{"formula": "bare Mo(110) surface", "case": "reaction MoOF4 → MoF4* + O* at a full inhibitor layer of acetic acid (bound by AcOH → C2H3O* + O* + ½ H2; 3.9 per nm²), 1.54 nm² cell, gas at 10 Pa", "xc": "transition-state theory on rev-vdW-DF2//r2SCAN+rVV10", "remark": "not checked against measurements; no saddle was found; the product can fall back, so it assumes a further step that takes 1 s; the products lie above the transition state; with estimated vibrations", "log10 of the site-normalised net rate (s⁻¹) at 250 °C, parallel reactions not considered": -2.5, "log10 of the site-normalised net rate (s⁻¹) at 400 °C, parallel reactions not considered": -4.9, "log10 of the site-normalised net rate (s⁻¹) at 550 °C, parallel reactions not considered": -6.4}
{"formula": "hydroxylated monoclinic ZrO2(-111), with 4.5 bridging OH per nm², carrying the product of O-H* + MoO2(acac)2 → O-MoO2(acac)* + Hacac", "case": "reaction MoO2(acac)* + H2 → (MoO2(acac)·H2)* (with its H-H bond parted), 1.33 nm² cell, gas at 10 Pa", "xc": "transition-state theory on optB88-vdW//r2SCAN+rVV10", "remark": "not checked against measurements; a lower path may exist; its electronic state is in doubt; the product can fall back, so it assumes a further step that takes 1 s; with estimated vibrations", "log10 of the site-normalised net rate (s⁻¹) at 150 °C, parallel reactions not considered": -19.0, "log10 of the site-normalised net rate (s⁻¹) at 250 °C, parallel reactions not considered": -15.0, "log10 of the site-normalised net rate (s⁻¹) at 350 °C, parallel reactions not considered": -14.1, "log10 of the site-normalised net rate (s⁻¹) at 450 °C, parallel reactions not considered": -13.7}
{"formula": "clean TiN(100)", "case": "reaction ZrCp(NMe2)3 → Zr(C5H5)(NMe2)2* + NMe2* (ZrCp(NMe2)3 = (cyclopentadienyl)tris(dimethylamido)zirconium) at a full inhibitor layer of aniline (bound by aniline → C6H6N* + ½ H2; 4.5 per nm²), 1.78 nm² cell, gas at 10 Pa", "xc": "transition-state theory on rev-vdW-DF2//r2SCAN+rVV10", "remark": "not checked against measurements; from a constrained structure, not a true saddle; its electronic state is in doubt; the final products' energy is unknown; the inhibitors move aside, over an unknown barrier; with estimated vibrations", "log10 of the site-normalised net rate (s⁻¹) at 150 °C, parallel reactions not considered": -62.3, "log10 of the site-normalised net rate (s⁻¹) at 250 °C, parallel reactions not considered": -51.7, "log10 of the site-normalised net rate (s⁻¹) at 350 °C, parallel reactions not considered": -44.5}
{"formula": "amorphous SiO2 with 4.1 OH per nm²", "case": "reaction [C4H12NSi]* + Mo(MeCp)(CO)2(NO) → [C4H12NSi]Mo(MeCp)(CO)(NO)* + CO (Mo(MeCp)(CO)2(NO) = dicarbonyl(methylcyclopentadienyl)(nitrosyl)molybdenum) at a full inhibitor layer of bis(dimethylamino)dimethylsilane (bound by SiMe2(NMe2)2 + H* → SiC4H12N* + C2H7N; 2.1 per nm²), 1.45 nm² cell, gas at 10 Pa", "xc": "transition-state theory on ωB97M-V//r2SCAN+rVV10", "remark": "not checked against measurements; an unconfirmed saddle; one patch of a glass that a learned potential made; the slab has a lower form; with estimated vibrations", "log10 of the site-normalised net rate (s⁻¹) at 150 °C, parallel reactions not considered": -13.5, "log10 of the site-normalised net rate (s⁻¹) at 250 °C, parallel reactions not considered": -11.2, "log10 of the site-normalised net rate (s⁻¹) at 350 °C, parallel reactions not considered": -9.5}
{"formula": "bare W(110)", "case": "reaction Hf(MeCp)2Me2 → Hf(MeCp)Me2* + MeCp* (Hf(MeCp)2Me2 = dimethylbis(methylcyclopentadienyl)hafnium) at a full inhibitor layer of acetylacetone (enol) (bound by Hacac → C5H7O2* + ½ H2; 2.7 per nm²), 1.48 nm² cell, gas at 10 Pa", "xc": "transition-state theory on r2SCAN+rVV10", "remark": "not checked against measurements; from a constrained structure, not a true saddle; the final products' energy is unknown; the inhibitors move aside, over an unknown barrier; with estimated vibrations", "log10 of the site-normalised net rate (s⁻¹) at 150 °C, parallel reactions not considered": -80.9, "log10 of the site-normalised net rate (s⁻¹) at 250 °C, parallel reactions not considered": -66.1, "log10 of the site-normalised net rate (s⁻¹) at 350 °C, parallel reactions not considered": -55.9}
{"formula": "amorphous HfO2 surface bearing 6.7 OH groups per nm²", "case": "reaction O-[C5H10F3Si]* + Hf(NMe2)4 → O-Hf(NMe2)3* + [C5H10F3Si]NMe2 (Hf(NMe2)4 = tetrakis(dimethylamido)hafnium) at a full inhibitor layer of (dimethylamino)dimethyl(3,3,3-trifluoropropyl)silane (bound by SiMe2(C2H4CF3)(NMe2) + H* → SiC5H10F3* + C2H7N; 1.7 per nm²), 1.19 nm² cell, gas at 10 Pa", "xc": "transition-state theory on rev-vdW-DF2//r2SCAN+rVV10", "remark": "not checked against measurements; an unconfirmed saddle; one patch of a glass that a learned potential made; other bonds change too; with estimated vibrations", "log10 of the site-normalised net rate (s⁻¹) at 150 °C, parallel reactions not considered": -17.6, "log10 of the site-normalised net rate (s⁻¹) at 250 °C, parallel reactions not considered": -15.8, "log10 of the site-normalised net rate (s⁻¹) at 350 °C, parallel reactions not considered": -14.7}
{"formula": "Ge(100)-(2×1):H with one H per dimer atom", "case": "reaction MoOCl4 → MoOCl3* + Cl*, 1.28 nm² cell, gas at 10 Pa", "xc": "transition-state theory on rev-vdW-DF2//r2SCAN+rVV10", "remark": "this method missed its lab check on sticking probabilities; an electron probably moves on adsorption; the product can fall back, so it assumes a further step that takes 1 s; the saddle may be that of another motion; with estimated vibrations", "log10 of the site-normalised net rate (s⁻¹) at 150 °C, parallel reactions not considered": -13.2, "log10 of the site-normalised net rate (s⁻¹) at 250 °C, parallel reactions not considered": -13.1, "log10 of the site-normalised net rate (s⁻¹) at 350 °C, parallel reactions not considered": -13.1, "log10 of the site-normalised net rate (s⁻¹) at 450 °C, parallel reactions not considered": -13.1}
{"formula": "β-Si3N4(0001) surface terminated with 6.0 Si-H and 6.0 NH groups per nm²", "case": "reaction Ru(tmm)(CO)3 → Ru(tmm)(CO)2* + CO (Ru(tmm)(CO)3 = tricarbonyl(trimethylenemethane)ruthenium), 1.50 nm² cell, gas at 10 Pa", "xc": "transition-state theory on ωB97M-V//r2SCAN+rVV10", "remark": "r2SCAN+rVV10 missed its lab check on sticking probabilities; from a constrained structure, not a true saddle; with estimated vibrations", "log10 of the site-normalised net rate (s⁻¹) at 150 °C, parallel reactions not considered": -11.6, "log10 of the site-normalised net rate (s⁻¹) at 250 °C, parallel reactions not considered": -9.7, "log10 of the site-normalised net rate (s⁻¹) at 350 °C, parallel reactions not considered": -8.4, "log10 of the site-normalised net rate (s⁻¹) at 450 °C, parallel reactions not considered": -7.4}